substitutional Sn on the Ru site at the Σ3 (112)[1-10] symmetric tilt grain boundary of CsCl-type RuAl, 1 solute atom per 0.87 nm² by DFT-PBEsol (remark: not checked against measurements) => segregation energy from a substitutional site in bulk RuAl (negative if bound) (most stable site) -0.67 eV